Simulation summary

## amorphous SiO2 with 4.1 OH per nm², reaction O-[C3H9Si]* + HfCp(OMe)3 → O-Hf(C5H5)(OMe)2* + [C3H9Si]OMe (HfCp(OMe)3 = (cyclopentadienyl)trimethoxohafnium) at a full inhibitor layer of (dimethylamino)trimethylsilane (bound by SiMe3(NMe2) + H* → SiC3H9* + C2H7N; 2.8 per nm²), 1.45 nm² cell
rev-vdW-DF2//r2SCAN+rVV10 results
remark: not checked against measurements; one patch of a glass that a learned potential made; the slab has a lower form
transition-state energy (relative to the separated reactants): 1.08 eV
activation barrier (from the adsorbed state): 1.66 eV
reaction energy (from the separated reactants to the adsorbed products): 0.02 eV
reaction energy (from the separated reactants to the separated products): 0.06 eV